Calculated properties

PbSi2Ge3 in P3m1, (11-20) surface, 4.1 Å film; DFT (PBE); average nearest-neighbor distance 2.467 Å; film thickness (nucleus to nucleus) 3.209 Å; min. internuclear distance 2.369 Å
ordered In$_{0.5}$Ga$_{0.5}$As$_{0.5}$Sb$_{0.5}$ in #6, neutral gallium-on-indium antisite defect (GaIn) (site 2 of 2), 32-atom cell; MS2; calculated HOMO-LUMO energy gap ΔE$_{HL}$ 0.032 eV
ordered Ta$_{0.5}$Nb$_{0.5}$N in #164; DFT (PBEsol); E$_f$ -1.19 eV atom⁻¹
CuSnO$_2$ in #99, isolated sheet, 3 layers; PBEsol+U (remark: doubtful); mean density of states in a window of roughly ±0.2 eV centred on E$_F$ 0.381 states/eV per atom
FeTi$_2$P$_2$Cl$_2$ in #8; DFT (PBE) (remark: doubtful); mean density of states in a window of roughly ±0.2 eV centred on E$_F$ 0.696 states/eV per atom
Zn6SSe5 in P3m1, neutral Se vacancy (site 2 of 5), 36-atom cell; DFT (PBEsol); avg. 1NN radial relaxation around the defect (+ outward, − inward) -0.419 Å; largest displacement of a host atom 0.642 Å
MgZn$_2$O$_3$ in #25, silver-on-zinc substitution (AgZn) (site 3 of 3), 12.5% Ag; DFT (PBEsol); total magnetization of the cell 1 μ_B; maximum atom-resolved spin moment 0.274 μ_B
dhcp Pd in P63/mmc, (10-10) surface, 4.7 Å film; rSCAN; E$_{vac}$ − E$_F$ 5.30 eV; vs experiment: Pd (Fm-3m): work function = 5.12 eV (given as minus the chemical potential of the bulk metal)
ordered AlP$_{0.25}$Sb$_{0.25}$As$_{0.5}$ in #8; GFN1-xTB (tight binding); highest zone-center phonon frequency of the computed cell 416.0 cm-1
CdI2-type magnesium iodide, isolated sheet, 4 layers; PBE+D3(BJ); calculated smallest valence-to-conduction band gap at the same k-point 3.868 eV
(11-20)-oriented InGa$_2$As$_2$Bi surface in #156, 4.3 Å film; DFT (PBE); calculated smallest valence-to-conduction band gap at the same k-point 1.396 eV
GaPb2Sn2 in P2/c, (100) surface, 6.1 Å film; DFT (PBE) (remark: doubtful); mean density of states in a window of roughly ±0.2 eV centred on E$_F$ 0.327 states/eV per atom
(11-20)-oriented Mg$_4$InSb surface in #166, 7.1 Å film; MACE-MPA-0 (machine-learned potential); surface energy per unit area 0.48 J/m^2
(11-20)-oriented CuNiSeTe surface in #160, 3.7 Å film; MACE-MPA-0 (machine-learned potential); surface energy per unit area 0.18 J/m^2
SrCu$_2$As$_2$ in #164; r2SCAN meta-GGA; a 4.055 Å; c lattice constant 7.244 Å
TaNb3N4 in P-6m2, neutral N vacancy (next to 6 Nb), 32-atom cell; r2SCAN meta-GGA; avg. 1NN radial relaxation around the defect (+ outward, − inward) -0.007 Å; largest displacement of a host atom 0.026 Å